Calculated properties

monoclinic HfO₂ (P2₁/c, No. 14), Co on the Hf site (Co_Hf), +2 charge state, S = 3/2, symmetry close to C1 | HSE (remark: a lower, rearranged state exists; the ground state is unsure) | spin population summed over all Co atoms 1.09 electrons | spin population summed over all Hf atoms -0.04 electrons | spin population summed over all O atoms 1.95 electrons